Computed values

DFT-r2SCAN predicts that MgBeTe<sub>2</sub> (#122) has a lattice thermal conductivity along a at 300 K by the Boltzmann equation in r2SCAN of 16.73 W/(m K), a lattice thermal conductivity along b at 300 K by the Boltzmann equation in r2SCAN of 16.73 W/(m K), a lattice thermal conductivity along c at 300 K by the Boltzmann equation in r2SCAN of 14.61 W/(m K), a free path beyond which half of the heat is carried at 300 K by the Boltzmann equation in r2SCAN of 98.8 nm, a mean lattice thermal conductivity with one isotope of each element at 300 K by the Boltzmann equation in r2SCAN of 18.49 W/(m K) and a share of the heat-carrying phonons' scattering that is by four-phonon collisions at 300 K by the Boltzmann equation in r2SCAN of 13.5 %.
DFT-r2SCAN gives ScPt2Al (Fm-3m) a volume of 16 Å³/atom.
DFT-r2SCAN gives rhodium silicide (#62) a root-mean-square Fermi velocity of 3.53 10⁵ m/s, a plasma frequency along a of 1.23 eV, a plasma frequency along b of 3.46 eV and a plasma frequency along c of 2.34 eV.
r²SCAN+rVV10 predicts that Sc<sub>3</sub>CAs (#63) has a volume of 17 Å³/atom.
r²SCANh gives Ba<sub>7</sub>Mo<sub>4</sub>O<sub>19</sub> (#12) a volume of 15 Å³/atom.
DFT-r2SCAN predicts that Ti<sub>4</sub>N<sub>5</sub> (#87) has a spread of the superconducting gap over the Fermi surface in r2SCAN of 116 %, a coherence length without defects in r2SCAN of 23 nm, a London penetration depth without defects in r2SCAN of 78 nm, a product of λ and the phonons' mean square energy in r2SCAN of 1191 meV² and a logarithmic mean energy of the phonons that couple in r2SCAN of 21.0 meV.
Boltzmann equation in r²SCAN predicts that bismuth antimonate (#2) has a share of the lattice thermal conductivity that is tunnelling between modes at 300 K by the Boltzmann equation in r2SCAN of 17.58 %, a ratio of the best direction's lattice thermal conductivity to the worst's at 300 K by the Boltzmann equation in r2SCAN of 1.34, a lattice thermal conductivity in r2SCAN at 300 K in the worst direction of 2.27 W/(m K), a mean width of the phonons, as a share of their frequency, at 300 K by the Boltzmann equation in r2SCAN of 2.73 % and a mean lattice thermal conductivity at 300 K by the Boltzmann equation in r2SCAN of 2.70 W/(m K).
Boltzmann equation in r²SCAN, with Cd's mass set to 65.4 predicts that Cu2CdGeSe3S (Cm) (temperature: 300, mass of: Cd, mass: 65.4) has a mean lattice thermal conductivity at 300 K by the Boltzmann equation in r2SCAN, with one element's mass changed of 4.01 W/(m K), a lattice thermal conductivity in its best direction at 300 K by the Boltzmann equation in r2SCAN, with one element's mass changed of 4.37 W/(m K), a lattice thermal conductivity in its worst direction at 300 K by the Boltzmann equation in r2SCAN, with one element's mass changed of 3.61 W/(m K), a ratio of the best direction's lattice thermal conductivity to the worst's at 300 K by the Boltzmann equation in r2SCAN, with one element's mass changed of 1.21, a mean lattice thermal conductivity with one isotope of each element at 300 K by the Boltzmann equation in r2SCAN, with one element's mass changed of 4.03 W/(m K) and a mean width of the phonons, as a share of their frequency, at 300 K by the Boltzmann equation in r2SCAN, with one element's mass changed of 3.38 %.
DFT-HSE06 predicts that Cd<sub>3</sub>ZnS<sub>4</sub> (#215) has a calculated band gap of 2.4 eV.
DFT-r2SCAN gives the Ca₂LaRuO₆ (001) surface (Pc, No. 7) (remark: may be polar) a surface energy of 1.3 J/m2.
r²SCAN+U gives CrTiO<sub>4</sub> (#14) a volume of 10 Å³/atom.
r²SCAN+rVV10 with independent particles and HSE06's gap, at long wavelengths gives GaAlN<sub>2</sub> (#33) a long-wave birefringence by independent particles of 0.031 and a long-wave refractive index by independent particles of 2.11.